Simulation summary

According to HSEsol+SOC, BaIrIn<sub>2</sub> (110) (space group Cmcm) (8.2 Å thick layer) (remark: doubtful: it includes the strain energy of another functional's geometry) has an E<sub>surf</sub> of 1.0 J m-2.
According to r2SCAN+SOC, Hf2S3 (space group R-3) has a density of states within about 0.2 eV of the Fermi energy of 0.352 states/eV per atom.
According to HSE06+BSE, zircon-type scandium vanadate has an E<sub>B</sub> of the lowest-lying direct exciton of 0.527 eV and an index of refraction n at a wavelength of 589 nm accounting for electron-hole attraction of 2.302.
According to r2SCAN, corundum-type Ti2O3 (space group R-3c) has an E<sub>form</sub> of -3.2 eV per atom. In the lab, it shows a formation enthalpy of -1520.8 kJ/mol (298 K).
At the LDA level, Rb<sub>2</sub>NiH<sub>4</sub> (100) (space group I4/mmm) (14.6 Å thick layer) (remark: doubtful: it includes the strain energy of another functional's geometry) shows an E<sub>surf</sub> of 0.3 J m-2.
According to HSE06, Mn<sub>i</sub> (q = 0) in CaMnF<sub>6</sub> (space group R-3) (32-atom supercell) (remark: doubtful) has a calculated largest energy gap near the Fermi level of 2.265 eV.
According to r2SCAN, O substituting for F (site 3 of 4) in NaVF4 (space group P21/c) (1 in 32) has a substitution energy of 1.0 eV.
According to HSE03, rutile vanadium dioxide (space group P4<sub>2</sub>/mnm) has a calculated VBM–CBM gap of 0.0 eV. Experimentally, VO2 (phase not stated) has a band gap of 0.6 eV (approximate value).